tetragonal Fe2CoNi in P4/mmm | MACE-MPA-0 (machine-learned potential) | elastic stiffness coefficient c44: 111.0 GPa